compound & symmetry & method & E_f [eV per atom] \\
\hline
In5AlSb2As4 & Pmm2 & optB88-vdW & -0.22 \\